Calculated properties

crystal  system  method  remark  ΔG at 25 °C from the lower to the upper of the two points defining the ωB97M-V barrier [kJ mol⁻¹]
the aqueous cleavage of the Ge-N bond of Ge(OH)3-NHGe(OH)3 (a cluster model of the oxidised surface of a nitride of Ge) by F⁻  3 further explicit waters, etchant at 1 mol/L, associative path  B3LYP-D4/C-PCM  this method missed its lab check  48.4
the aqueous cleavage of the Si-O bond of SiF3-OAs(OH)2 (a cluster model of arsenic-doped oxide) by acid hydrolysis with H3O⁺  3 further explicit waters, etchant at 1 mol/L, associative path  B3LYP-D4/C-PCM  this method missed its lab check; probably too high, as the hydronium must stay beside the bond  43.5
Si–N bond cleavage in the silicon nitride cluster model Si(NH2)2F-NHSiH3 by HF with acetic acid in aqueous solution  3 extra explicit H2O, [preassociated etchant] = 1 M, associative mechanism  B3LYP-D4/C-PCM  this method missed its lab check; probably overstates the barrier, as another protonated group would leave first; ωB97M-V's Si-N barriers are far below those from measured etch rates  34.1
attack of H2SO4(aq) that breaks the Si–N bond of Si(NH2)3-NHSiH3 (a cluster representing silicon nitride)  3 extra explicit H2O, [preassociated etchant] = 1 M, associative mechanism  B3LYP-D4/C-PCM  this method missed its lab check; probably overstates the barrier, as another protonated group would leave first; ωB97M-V's Si-N barriers are far below those from measured etch rates  45.4